Calculated properties

Compound & Symmetry & Case & Method & Remark & Result \\
\hline
monoclinic Ga₂CuAgTe₃S & Cm & biaxially strained by +3% in the (001) plane & DFT (PBEsol) & - & ΔE vs. the undeformed cell 8.212 meV per atom; average of the two in-plane principal stresses (tension taken as positive) 1.645 GPa \\
orthorhombic ZnPdSc & Cmcm & - & r2SCAN meta-GGA & - & mean atomic volume 17.0 Å³ per atom \\
CsRbMg2P2 & P4mm & - & PET-MAD-S 1.6 (machine-learned potential) & without LO-TO splitting & highest Γ-point phonon frequency 330 cm-1 \\
rhombohedral ZrBi₂CaO₆ & R3 & P = 3 GPa & DFT-LDA & - & mean atomic volume 14.1 Å³ per atom \\
YAuInGa4 & P4/mmm & - & r2SCAN meta-GGA & - & ΔH_f -0.36 eV/atom \\
rhombohedral MgBaC₂O₆ & R3̄ & - & BLYP & without LO-TO splitting & highest Γ-point phonon frequency 1359 cm-1 \\
monoclinic MoWSiGe₃ & Cm & - & MACE-MPA-0 (machine-learned potential) & - & mean atomic volume 15.0 Å³ per atom \\
Nb3Mo2Pd & P4/mmm & - & revTPSS & doubtful: it includes the strain energy of another functional's geometry & ΔH_f -0.13 eV/atom \\
trigonal Al₃Rh₂Ni & P3̄m1 & - & PET-OMat-S (machine-learned potential) & doubtful: the cell is unstable against strain in DFT & C11 282.5 GPa; C12 141.0 GPa; C13 106.8 GPa; C33 320.2 GPa; C44 32.00 GPa \\
trigonal Ga₃SbTe₂ & P3̄m1 & - & SCAN & - & DOS within ~0.2 eV of E_F 0.355 states/eV per atom \\
tetragonal TiAg₂MgSe₄ & I4̄ & - & HISS & - & computed E_g 2.51 eV \\
monoclinic Cu₂LuYTe₄ & P2/m & - & optB88-vdW & - & computed direct gap E_g,dir 0.688 eV \\